Q: What does transition-state theory on rev-vdW-DF2//r2SCAN+rVV10 give for the reaction O-H* + SiMe2(tBu)(NMe2) → O-SiMe2(tBu)* + HNMe2 (SiMe2(tBu)(NMe2) = (tert-butyl)(dimethylamino)dimethylsilane) on methylated amorphous SiO2 (a model of SiOCH), with 2.8 Si-CH3 and 1.4 OH per nm² (1.45 nm² cell, gas at 10 Pa) (remark: this method missed its lab check on sticking probabilities; one patch of a glass that a learned potential made; the slab may have a lower form)?
A: The Arrhenius activation energy of the reaction from the adsorbed state (250 °C) is 0.66 eV, the log10 of the rate constant of the reaction from the adsorbed state in s⁻¹ (250 °C) is 5.1, the log10 of the reverse rate constant in s⁻¹ (250 °C) is -1.2 and the log10 of the reaction probability per collision (250 °C) is -7.1.